Computed values

FeIr2Pt (I-4m2)
functional: PBEsol+DMFT
maximum dynamically screened moment of a d shell in the paramagnetic state: 1.972 Bohr magnetons
largest instantaneous d-shell magnetic moment: 2.482 Bohr magnetons
quasiparticle mass enhancement: 2.918

MgNiSn2 (Cmmm)
functional: PBEsol+DMFT
maximum dynamically screened moment of a d shell in the paramagnetic state: 0.028 Bohr magnetons
largest instantaneous d-shell magnetic moment: 0.906 Bohr magnetons
quasiparticle mass enhancement: 1.067

Ba2CaRuO6 (I4/m)
functional: PBEsol+DMFT
remark: not the ground state
maximum dynamically screened moment of a d shell in the paramagnetic state: 1.334 Bohr magnetons
largest instantaneous d-shell magnetic moment: 2.050 Bohr magnetons

TiCo3Al2 (P4/mmm), (110) surface plane, 8.2 Å thin film
functional: PBEsol+DMFT
maximum dynamically screened moment of a d shell in the paramagnetic state: 0.247 Bohr magnetons
largest instantaneous d-shell magnetic moment: 1.609 Bohr magnetons
quasiparticle mass enhancement: 1.377